Computed values

ZnBeTeS (space group Cm, No. 8) was studied in HSE06 (remark: doubtful: it includes the strain energy of another functional's geometry), where its ΔE_mix vs. R3m BeZnTe₂ and R3m BeZnS₂ equals 66.08 meV per atom.